First-principles data

When the clean Ag(111) surface with adsorbed CH3CO2H (non-dissociative adsorption, θ = 0.87 nm⁻²) is calculated with r²SCAN+rVV10, the shortest interfacial O-Ag bond, adsorbate O to substrate Ag is 2.44 Å, the largest Δr(C–O) upon adsorption is -0.026 Å, the largest Δr(O–H) upon adsorption is 0.016 Å and the maximum change in C–C bond length upon adsorption is -0.002 Å.